Formula & Symmetry & Case & Functional & Remark & Result \\
\hline
P42/nmc tetragonal ZrO2 containing 6.25% cerium on the metal sites & - & Zr30Ce2O64 SQS supercell, one configuration, matched to the polar phase's (001) plane at +2% biaxial strain, own lowest-energy orientation & DFT-PBEsol & not checked against measurements; the tetragonal cell is distorted, and is tetragonal only on average & mean optical permittivity 5.38 \\
AcBbA BcCaB structure of bilayer α-In2Se3 with octahedral sides out and tetrahedral sides in & - & compressive normal stress of 8 GPa across the layers, letters run bottom to top, capital letters denote anions & HSE06-D3(BJ) on r2SCAN+rVV10 geometries & not checked against measurements; a layer's own planes slip at some shifts, so it may keep its form only by symmetry; the stacking is a saddle in r2SCAN+rVV10 once the layers' own planes may shear; rough at this method's coarser settings & electrostatic potential step (vacuum above minus below) 10.4 mV \\
Hf0.5Zr0.5O2 with the monoclinic P21/c structure and 6.25% cationic substitution by Ce & - & Hf15Zr15Ce2O64 SQS supercell, one configuration, matched to the polar phase's (001) plane at +3% biaxial strain, own lowest-energy orientation & r2SCAN+rVV10 & not checked against measurements & shortest edge of the pseudocubic cell 5.119 Å; middle edge of the pseudocubic cell 5.219 Å; longest edge of the pseudocubic cell 5.428 Å \\
a-In2O3 & - & In atom (bonded to 5 O; 3.90 Å from the defect) at an O vacancy (charge +2; the missing O was bonded to 3 In; nearest metals In at 2.5 Å, In at 2.9 Å, In at 3.2 Å, In at 3.6 Å and In at 3.8 Å) & DFT-r2SCAN & such values missed their lab check, which had only other elements; a learned potential made the glass; includes a lasting rearrangement of the glass & quadrupole coupling C_Q of ¹¹⁵In -213 MHz; field-gradient asymmetry η 0.74 \\
OH-terminated amorphous TiO2 (4.1 OH nm⁻²) & - & (ethylcyclopentadienyl)(pyrrolyl)ruthenium adsorbed, surface cell area 1.46 nm² & rev-vdW-DF2//r2SCAN+rVV10 & not checked against measurements; one patch of a glass that a learned potential made & molecular adsorption energy (negative if bound) -1.54 eV \\
amorphous Al2O3 with 7.2 OH per nm² & - & reaction O-H* + MoCl5 → O-MoCl4* + HCl at a full inhibitor layer of butylsilane (bound by SiH3(nBu) + H* → SiC4H11* + H2; 2.7 per nm²), less one molecule per cell,, 1.11 nm² cell, gas at 10 Pa & transition-state theory on rev-vdW-DF2//r2SCAN+rVV10 & not checked against measurements; one patch of a glass that a learned potential made; the slab has a lower form; with estimated vibrations & log10 of the net rate per site in s⁻¹, ignoring competing reactions (250 °C) 0.2; log10 of the net rate per site in s⁻¹, ignoring competing reactions (400 °C) -0.1; log10 of the net rate per site in s⁻¹, ignoring competing reactions (550 °C) -0.3 \\
4H-SiC & P63mc & interstitial Zn, in the lowest form on its migration path & DFT-r2SCAN & not checked against measurements & lowest principal value of the elastic dipole (positive if it expands the crystal) (charge +2, Fermi level at the valence band top) 11.8 eV; middle principal value of the elastic dipole (positive if it expands the crystal) (charge +2, Fermi level at the valence band top) 20.6 eV; highest principal value of the elastic dipole (positive if it expands the crystal) (charge +2, Fermi level at the valence band top) 20.6 eV \\
alpha-quartz silicon(IV) oxide & - & N_O-Li_i complex, charge +1, C1 symmetry, local vibrational mode: the only one, in a phonon gap & DFT-r2SCAN & its lab check passed, but had no case like this & isotope shift of the harmonic wavenumber (¹⁵N in place of ¹⁴N at the defect's N) -13.9 cm-1; isotope shift of the harmonic wavenumber (¹⁸O in place of ¹⁶O at a nearby O) -28.0 cm-1 \\
gas-phase dissociation tBuNHNH2 → (CH3)3CNNH2 + H & - & parent molecule: tert-butylhydrazine & PBE0-D3(BJ)//ωB97X-D3(BJ) & not checked against measurements & bond dissociation energy at 0 K 3.20 eV \\
gaseous GaF3(OMe2)⁺ & - & doublet, in loosely held pieces, cation of: (dimethyl ether)trifluorogallium & ωB97X-D3(BJ) & - & shortest Ga-F distance 1.706 Å; Ga-O distance 4.178 Å \\
NiAl (nickel monoaluminide) & #221 & stretched equally in all directions within (100), thickness unconstrained & DFT-r2SCAN & past the first instability in r2SCAN & volume change (at 8% biaxial strain) 8.4 %; volume change (at 10% biaxial strain) 11.4 %; volume change (at 12% biaxial strain) 14.5 %; volume change (at 14% biaxial strain) 17.9 %; volume change (at 16% biaxial strain) 21.6 %; volume change (at 18% biaxial strain) 25.2 % \\
HfZrO4 & Pc & vacancy of O next to a vacancy of O, polar orthorhombic phase, Hf and Zr in alternate (001) planes, charge 0, on the O site with 2 Hf at 2.12 to 2.24 Å and 2 Zr at 2.15 to 2.26 Å, atom: Zr with 5 O at 2.03 to 2.24 Å, 2.1 Å from the defect & HSE06 ΔSCF on r2SCAN geometries & such values missed their lab check, which had only other elements & core-level Zr 3d binding-energy shift (relative to the perfect crystal) -1.76 eV \\